yttrium monoaluminate (space group #62), -0.8% equibiaxial strain in (001); HSE06+BSE; index of refraction n at a wavelength of 589 nm accounting for electron-hole attraction 2.034 [experimental value: unstrained YAlO3 (Pnma): refractive index = 1.95 (298 K, Ce-activated)]
zincblende beryllium selenide, +1% equibiaxial strain in (001); HSE06+BSE; index of refraction n at a wavelength of 589 nm accounting for electron-hole attraction 2.636